Simulation summary

Task: estimate the GFN1-xTB (tight binding) result for InAlP2 (P3m1) (ε_[0001] = -2.25%, uniaxial).
Answer: elastic strain energy 4.361 meV per atom and stress along the uniaxial loading direction (positive for tension) -2.671 GPa